Calculated properties

- InGa3PBi3 (space group P3m1): LDA (remark: doubtful: it includes the strain energy of another functional's geometry) formation energy from the elements 0.06 eV atom⁻¹
- Pt2ZnGa2 (space group P-3m1): PBEsol formation energy from the elements -0.57 eV atom⁻¹
- Nb6VAl (space group Pm-3): WC (remark: doubtful: it includes the strain energy of another functional's geometry) formation energy from the elements -0.08 eV atom⁻¹
- La2InSbTe6 (space group Cm): rVV10 formation energy from the elements -0.78 eV atom⁻¹
- Zr2TiRh (space group P4/mmm): r2SCAN+rVV10 formation energy from the elements -0.41 eV atom⁻¹
- MoPt4 (space group I4/m): PBEsol formation energy from the elements -0.29 eV atom⁻¹
- K3Ca2F7 (space group I4/mmm): MS0 formation energy from the elements -3.36 eV atom⁻¹
- Co2ZrGe2 (space group I4/mmm): r2SCAN+rVV10 formation energy from the elements -0.45 eV atom⁻¹
- Ti4C (space group I4_1/amd): vdW-DF3-opt2 (remark: doubtful: it includes the strain energy of another functional's geometry) formation energy from the elements -0.30 eV atom⁻¹
- KGaSe3 (space group Cmc2_1): PBEsol formation energy from the elements -0.57 eV atom⁻¹
- Hf3CN2 (space group P-3m1): rSCAN (remark: doubtful: it includes the strain energy of another functional's geometry) formation energy from the elements -1.79 eV atom⁻¹
- WSi3C4 (space group Amm2): HSE06 formation energy from the elements 0.20 eV atom⁻¹
- MgCd2Hg2S5 (space group Imm2): PET-OMAD-S (machine-learned potential) formation energy from the elements -0.61 eV atom⁻¹
- ScZrIr2 (space group Cmmm): rev-vdW-DF2 formation energy from the elements -0.91 eV atom⁻¹
- InAl5As3Sb3 (space group P3m1): SevenNet-l3i5 (machine-learned potential) formation energy from the elements -0.27 eV atom⁻¹
- In3Sn (space group Pm-3m): r2SCAN formation energy from the elements 0.06 eV atom⁻¹
- MgLaZn2Cd (space group I-4m2): TM formation energy from the elements -0.25 eV atom⁻¹
- Sb2Se2Te (space group R-3m): r2SCAN+SOC (remark: doubtful: it includes the strain energy of another functional's geometry) formation energy from the elements -0.17 eV atom⁻¹
- Pb2CGe (space group P3m1): LDA formation energy from the elements 1.02 eV atom⁻¹
- Al3AsSb2 (space group P6_3mc): PBEsol formation energy from the elements -0.19 eV atom⁻¹
- La3LuAg4O4 (space group I4mm): r2SCAN+D3(BJ) formation energy from the elements -2.12 eV atom⁻¹
- TaHfInC (space group P-3m1): rev-vdW-DF2 formation energy from the elements -0.64 eV atom⁻¹
- HgAsP (space group R3m): RPA@r2SCAN (remark: doubtful: it includes the strain energy of another functional's geometry) formation energy from the elements 0.04 eV atom⁻¹
- Pb2HgSSe2 (space group Imm2): PET-MAD-S 1.6 (machine-learned potential) formation energy from the elements -0.47 eV atom⁻¹
- Ag2CdSnSe4 (space group Pm): r2SCAN+rVV10 formation energy from the elements -0.33 eV atom⁻¹ [measured: Ag2CdSnSe4 (orthorhombic, Cmc21): formation enthalpy -300.8 kJ/mol (298 K, EMF)]
- MgCdSe2 (space group I-42d): r2SCAN formation energy from the elements -1.11 eV atom⁻¹
- BaSrSi4 (space group F-43m): MACE-MPA-0 (machine-learned potential) formation energy from the elements -0.16 eV atom⁻¹
- Hg2SiTe4 (space group I-42m): PET-MAD-S 1.6 (machine-learned potential) formation energy from the elements -0.16 eV atom⁻¹
- Ca3SnSe4 (space group Pm-3m): BEEF-vdW formation energy from the elements -1.66 eV atom⁻¹
- AlBiSe2 (space group C2/c): HSE06 formation energy from the elements -0.66 eV atom⁻¹
- PtZn2In (space group I-4m2): r2SCAN+SOC formation energy from the elements -0.28 eV atom⁻¹
- CaPdZnGa (space group R3m): r2SCAN+SOC formation energy from the elements -0.57 eV atom⁻¹